Crystal	Theory	Shortest adatom–Ni bond length at the global-minimum site [angstrom]	Adatom z coordinate at its ground-state site, with the clean surface's topmost atom at z = 0 [angstrom]	Bader charge in the most favourable adsorption site [e]	Size of the adatom's Hirshfeld spin moment at its lowest-energy binding site [Bohr magnetons]
single Ge atom adsorbed on clean NiAl(110)	r2SCAN+rVV10	2.36	1.78	-0.16	0.00